DFT results

We ran r2SCAN on a Zn atom (bonded to 4 O; 2.41 Å from the defect) at two interstitial H from a split H2 (charge 0; as one H on metal and a hydroxyl; the metals nearest to either H are Zn at 1.6 Å, Zn at 2.4 Å, Zn at 2.4 Å, Zn at 2.5 Å and In at 2.6 Å) in amorphous In-Zn mixed oxide with a molar In-to-Zn ratio of 1:2 (remark: such values missed their lab check; a learned potential made the glass) and found that its C_Q(⁶⁷Zn) is 19.6 MHz and its ηQ is 0.32.
When a Zn atom (bonded to 4 O; 3.34 Å from the defect) at an O vacancy (charge 0; the missing O was bonded to 1 Ga and 2 Zn; nearest metals Zn at 1.6 Å, Zn at 1.6 Å, Ga at 1.6 Å, Zn at 3.3 Å and Zn at 3.4 Å) in amorphous Ga-Zn oxide (Ga:Zn = 1:2) is calculated with LAK on r2SCAN geometries (remark: such values missed their lab check; a learned potential made the glass), the C_Q(⁶⁷Zn) is 15.5 MHz.